DFT results

When the (011) surface of Mo11NiSi24 [P1] (no spin) is calculated with r²SCAN, the surface energy per unit area is 1.78 J m⁻².